Simulation summary

The H-Al pair (H(i)–Al(Hf)) in HfO2 in Pca21 (charge +1, spin 1/2, about C1 symmetry, nucleus: Hf with 7 O at 2.04 to 2.23 Å, 2.04 Å from the atom with the most spin) was studied in HSE06 (remark: a lower, rearranged state exists; the electron may be partly the host's own), where its net unpaired spin inside the atomic Voronoi polyhedron equals -0.018 electrons, its integrated s spin density inside the atomic PAW sphere equals -0.001 electrons, its integrated p spin density inside the atomic PAW sphere equals -0.001 electrons and its d contribution to the site's PAW-sphere spin magnetisation equals -0.017 electrons.
A substitutional Be impurity at the Si site in zinc blende SiC (3C polytype, charge 0, spin 1, about C2v symmetry, nucleus: Si with 4 C at 1.86 to 1.89 Å, 3.66 Å from the atom with the most spin, mean of 2 alike) was studied in PBEsol on HSE06 geometries, where its net unpaired spin inside the atomic Voronoi polyhedron equals 0.002 electrons.